Simulation summary

We ran PBEsol at r²SCAN's lattice on carbon at the oxygen position complexed with silicon at the zirconium position (C_O–Si_Zr) in m-ZrO₂ (charge state -2, 4-fold coordinated O site, C1 symmetry) (remark: the structure may be metastable in r2SCAN) and found that its mean separation of the defect's silicon atom from 3 neighbouring oxygen atoms is 1.697 angstrom and its bond length r(C–Si) in the defect centre is 1.825 angstrom.
We ran DFT (r2SCAN) on Ge on Y's site next to Si on Y's site in cubic Y2O3 (Ia-3) (charge -2, C1 symmetry) and found that its mean separation of the defect's silicon atom from 3 neighbouring oxygen atoms is 1.678 angstrom and its net μ_spin is 0 μB.
We ran PBEsol at r²SCAN's lattice on silicon at the aluminum position complexed with a missing lanthanum atom (Si_Al–V_La) in rhombohedral perovskite LaAlO₃ (C1-symmetric defect with net charge -2) and found that its mean separation of the defect's silicon atom from 3 neighbouring oxygen atoms is 1.794 angstrom.